DFT results

Q: What does LAK give for neutral Te_Bi in BiTeS2O (P4/nmm, #129) (cell size N_atoms = 40)?
A: The density of states N(E) averaged over approximately EF ± 0.4 eV is 0.163 states/eV per atom.